Crystal	System	Method	Remark	Result
amorphous SiO2 with 4.1 OH per nm²	etch step (*O)2SiF2 + H2(g) → (*O)SiHF2 + *OH (H2 breaking the Si-O back bond; once the site has reacted with 1 HF), at the Si that starts bonded to F at 1.57, F at 1.58, O at 1.60 and O at 1.61 Å, whose 1.61 Å bond breaks, 1.45 nm² cell	r2SCAN+rVV10	one patch of a glass that a learned potential made; one site of one small amorphous model; the surface is metastable, as it has a lower form	E_HOMO − E_vac of the slab before reaction -8.03 eV; slab LUMO energy vs. vacuum before the reaction step -1.71 eV; out-of-plane dipole change per cell at the transition state (relative to the surface before reaction, positive outwards) -0.09 e Å
(2×1) Si(100) with one fluorine atom chemisorbed on each atom of the surface dimers	etch step F2(g) → F (on a further Si and a further Si) + F (on the site's neighbour Si), with the surface's Si-Si parted (the first reaction of F2 near the Si-Si dimer bond of (*O)2(*SiF)SiF; O inserted in two of its back bonds), periodic slab with a lateral area of 1.18 nm²	r2SCAN+rVV10	its k-points omit Γ, so the gap may be too wide	E_HOMO − E_vac of the slab before reaction -6.79 eV; slab LUMO energy vs. vacuum before the reaction step -5.24 eV
amorphous Si3N4 surface with 4.3 F/nm² and 4.3 NH/nm²	etch step (*N)SiF3 + HF(g) → *NH + SiF4(g) (HF breaking the last Si-N back bond; once the site has reacted with 2 HF), initial d(Si-F) = 1.57, 1.58, 1.58 Å and d(Si-N) = 1.67 Å at the reacting Si, 1.67 Å bond broken, cell area 1.16 nm²	r2SCAN+rVV10	its edge-sharing tetrahedra may be unusually reactive; one patch of a glass that a learned potential made; one site of one small amorphous model; the surface is metastable, as it has a lower form	vacuum-referenced energy of the slab's highest occupied state after reaction and desorption of any volatile product -5.72 eV; position of the slab's lowest empty electronic level after the step and loss of any gaseous product (vacuum level set to zero) -1.52 eV; Δμ per cell along the outward normal (final minus initial surface, any gaseous product removed) 0.30 e Å